DFT results

When TaVPt2Al2 [P-4m2, No. 115] is calculated with optB88-vdW, the alloy formation enthalpy from the F-43m parent compounds TaPtAl and VPtAl is 13.39 meV atom⁻¹ and the largest normal-mode wavenumber at the simulation cell's Brillouin-zone center is 333.0 1/cm.